DFT results

* oxidative addition (OA) saddle point of the gas-phase reaction RuCl2(CO)2 + H2O → RuH(OH)Cl2(CO)2, on the singlet potential energy surface: ωB97X-D3(BJ) d(O–H) of the breaking bond 1.58 Å, Mayer bond index of the breaking O···H bond 0.23, Ru-O distance (forming bond) 1.97 Å, Ru–O Mayer bond order (forming bond) 0.76, Ru-H distance (forming bond) 1.58 Å, Ru–H Mayer bond order (forming bond) 0.67